DFT results

r2SCAN run on orthorhombic Al1 Cu3 Ni2 in #65 finished: width of hyperbolic range = 0.00 eV, mean interband ε2 from 800 to 2500 nm = 34
r2SCAN run on orthorhombic Ga2 La1 Pd1 Pt2 in #65 finished: width of hyperbolic range = 0.00 eV, mean interband ε2 from 800 to 2500 nm = 29
r2SCAN run on CaAuGa3 in I4mm finished: width of hyperbolic range = 0.00 eV, mean interband ε2 from 800 to 2500 nm = 18
r2SCAN+rVV10 run on monoclinic Br5 La4 S1 in #12 finished: width of hyperbolic range = 0.14 eV, mean interband ε2 from 800 to 2500 nm = 14
r2SCAN run on monoclinic Al2 Ni8 Sn1 in #12 finished: width of hyperbolic range = 0.00 eV, mean interband ε2 from 800 to 2500 nm = 42
r2SCAN run on trigonal Ag1 Al7 Zn4 in #164 finished: width of hyperbolic range = 0.00 eV, mean interband ε2 from 800 to 2500 nm = 89
r2SCAN run on monoclinic Au6 Ga2 Sn1 in #12 finished: width of hyperbolic range = 0.00 eV, mean interband ε2 from 800 to 2500 nm = 49
r2SCAN+rVV10 run on rhombohedral Bi2 Sb6 Sn3 in #166 finished: width of hyperbolic range = 0.00 eV, mean interband ε2 from 800 to 2500 nm = 110
r2SCAN run on orthorhombic Co1 Cr1 Rh2 in #47 finished: width of hyperbolic range = 0.00 eV, mean interband ε2 from 800 to 2500 nm = 71
r2SCAN run on monoclinic Cu1 Rh1 Se4 in #12 finished: width of hyperbolic range = 0.00 eV, mean interband ε2 from 800 to 2500 nm = 39
r2SCAN run on K2NiF4-type Ba2RuO4 in I4/mmm finished: width of hyperbolic range = 0.89 eV, mean interband ε2 from 800 to 2500 nm = 0.03
r2SCAN run on tetragonal Ir2 La1 Zn9 in #141 finished: width of hyperbolic range = 0.00 eV, mean interband ε2 from 800 to 2500 nm = 46